DFT results

| formula | symmetry | case | method | remark | result |
|---|---|---|---|---|---|
| Al5Mo | R-3c | stoichiometric crystal | PBEsol + transition-state theory with r2SCAN vibrations | the same calculation in r2SCAN missed its lab check on diffusion in compounds; a lower path may exist | E<sub>a</sub> of the formula-unit net-transport diffusivity (not tracer) at 300 °C, ∥ c 5.23 eV; base-10 logarithm of the formula-unit diffusion coefficient for net, non-tracer transport parallel to c, in cm²/s, at 100 °C -68.0; base-10 logarithm of the formula-unit diffusion coefficient for net, non-tracer transport parallel to c, in cm²/s, at 300 °C -43.3; base-10 logarithm of the formula-unit diffusion coefficient for net, non-tracer transport parallel to c, in cm²/s, at 400 °C -36.5 |
| Al3 Os2 | I4/mmm | 0.2 atomic percent excess osmium | PBEsol + transition-state theory with r2SCAN vibrations | the same calculation in r2SCAN missed its lab check on diffusion in compounds; a lower path may exist; uses lower magnetic states in which it wasn't relaxed | E<sub>a</sub> of the formula-unit net-transport diffusivity (not tracer) at 300 °C, ∥ c 4.08 eV; base-10 logarithm of the formula-unit diffusion coefficient for net, non-tracer transport parallel to c, in cm²/s, at 100 °C -56.8; base-10 logarithm of the formula-unit diffusion coefficient for net, non-tracer transport parallel to c, in cm²/s, at 300 °C -37.6; base-10 logarithm of the formula-unit diffusion coefficient for net, non-tracer transport parallel to c, in cm²/s, at 400 °C -32.2 |
| CaSi | Cmcm | 0.2 at.% excess Ca | PBEsol + transition-state theory with r2SCAN vibrations | the same calculation in r2SCAN missed its lab check on diffusion in compounds; a lower path may exist | local Arrhenius slope −k<sub>B</sub> ∂ln D/∂(1/T) at 300 °C for net-transport, non-tracer D of whole formula units along a 2.98 eV; lg(D<sub>∥a</sub>/(cm²/s)) for net, non-tracer transport of complete formula units, T = 100 °C -42.4; lg(D<sub>∥a</sub>/(cm²/s)) for net, non-tracer transport of complete formula units, T = 300 °C -28.3; lg(D<sub>∥a</sub>/(cm²/s)) for net, non-tracer transport of complete formula units, T = 400 °C -24.4 |
| rhodium monosilicide | P2<sub>1</sub>3 | 0.2 atomic percent excess rhodium | PBEsol + transition-state theory with r2SCAN vibrations | the same calculation in r2SCAN missed its lab check on diffusion in compounds; a lower path may exist | activation energy for net-transport (non-tracer) diffusion of whole formula units at 300 °C 1.11 eV; log10 of the mass-transport (not tracer) diffusion coefficient of whole formula units in cm²/s at 100 °C -21.4; log10 of the mass-transport (not tracer) diffusion coefficient of whole formula units in cm²/s at 300 °C -16.2; log10 of the mass-transport (not tracer) diffusion coefficient of whole formula units in cm²/s at 400 °C -14.7 |
| NbSi2 | P6222 | 0.2 at.% excess Nb | RPBE + transition-state theory with r2SCAN vibrations | the same calculation in r2SCAN missed its lab check on diffusion in compounds; a lower path may exist | in-plane (basal) diffusion activation energy Q at 300 °C for net transport of entire formula units (not tracer diffusion) 2.10 eV; base-10 logarithm of the in-plane (basal) formula-unit diffusion coefficient for net, non-tracer transport, in cm²/s, at 100 °C -32.7; base-10 logarithm of the in-plane (basal) formula-unit diffusion coefficient for net, non-tracer transport, in cm²/s, at 300 °C -22.7; base-10 logarithm of the in-plane (basal) formula-unit diffusion coefficient for net, non-tracer transport, in cm²/s, at 400 °C -19.9 |